We ran r²SCAN on W16Mo15Ru [Cm] and found that its bulk modulus is 297 GPa.